When the (100) surface plane of CsAuClF2 in C2/m, monoclinic (film 9.4 angstroms in thickness) is calculated with DFT-r2SCAN, the γ_surf is 0.2 J/m2.

We ran DFT-HSE06 on the (101) surface plane of Cu2PSe4 in I-42m, tetragonal (film 9.7 angstroms in thickness) (remark: doubtful: it includes the strain energy of another functional's geometry) and found that its γ_surf is 0.2 J/m2.

We ran PET-OMAD-S (machine-learned potential) on the (100) surface plane of lanthanum ruthenium iridium phosphide (LaRuIrP2) in P4/nmm, tetragonal (film 6.3 angstroms in thickness) and found that its γ_surf is 1.4 J/m2.

We ran HSEsol on the (100) surface of TiB in Cmcm (4.9 Å film) (remark: doubtful: it includes the strain energy of another functional's geometry) and found that its γ_surf is 3.8 J/m2.

When the (110) surface of Zr3TiRh4 in P4/mmm (8.8 Å film) is calculated with DFT-PBEsol, the γ_surf is 1.8 J/m2.

When the (11-20) surface plane of lanthanum silver silicide (La2AgSi3) in P-6m2, hexagonal (film 4.2 angstroms in thickness) is calculated with MACE-MPA-0 (machine-learned potential), the γ_surf is 1.0 J/m2.

When the (010) surface plane of calcium magnesium tungsten nitride (Ca2MgWN4) in Pmn2_1, orthorhombic (film 12.8 angstroms in thickness) is calculated with HISS (remark: doubtful: it includes the strain energy of another functional's geometry), the γ_surf is 1.0 J/m2.

We ran GAM on the (10-10) surface plane of Ti-Mo-Rh compound Ti3MoRh2 in P-3m1, trigonal (film 11.3 angstroms in thickness) (remark: doubtful: it includes the strain energy of another functional's geometry) and found that its γ_surf is 2.9 J/m2.